Computed values

According to DFT (PBEsol), tetragonal BaAl2PtSi (I4mm) has an average volume per atom of 20.5 A^3/atom. According to PET-OMat-S (machine-learned potential), ZrSiGe2O8 (Immm) (at 5 GPa) has an average volume per atom of 10.0 A^3/atom. According to BLYP, hexagonal MgRhSi (P-62m) has an average volume per atom of 16.2 A^3/atom. At the DFT-LDA level, cubic CaYZn4 (F-43m) shows an average volume per atom of 17.7 A^3/atom. At the DFT (PBEsol) level, monoclinic Mg3Zn2O5 (C2/m) ((010) in-plane biaxial strain of +0.75%) shows an average volume per atom of 9.6 A^3/atom. At the rev-vdW-DF2 level, orthorhombic CsAuHgTe2 (Cmme) shows an average volume per atom of 37.9 A^3/atom. At the r2SCAN+SOC level, hexagonal WMoRh6 (P-6m2) shows an average volume per atom of 14.0 A^3/atom. According to HSE06 hybrid DFT, rhombohedral SrPtH2 (R-3m) has an average volume per atom of 17.0 A^3/atom. According to DFT (PBEsol), hexagonal NbPdAl (P6_3/mmc) has an average volume per atom of 15.5 A^3/atom. According to HSE06 hybrid DFT, tetragonal TiTaGe2As2 (P4mm) has an average volume per atom of 16.5 A^3/atom. At the HSE06 hybrid DFT level, tetragonal Nb2Ru (I4/mcm) shows an average volume per atom of 17.0 A^3/atom. According to OFR2, cubic Sc3InN4 (Pm-3m) (under 6 GPa) has an average volume per atom of 11.3 A^3/atom.